Simulation summary

Formula & Case & Method & Remark & Quadrupole coupling eQVzz/h of ²⁵Mg [MHz] & Net spin on the atom (in its Voronoi cell) [electrons] \\
\hline
MgO & O-site F next to H at an interstitial site, charge +1, spin 1/2, about C3v symmetry, nucleus: Mg with 6 O at 2.08 to 2.12 Å, 3.59 Å from the atom with the most spin, mean of 6 alike & DD-PBE0 on HSE06 geometries & this charge is never the stable one & 0.67 & 0.002 \\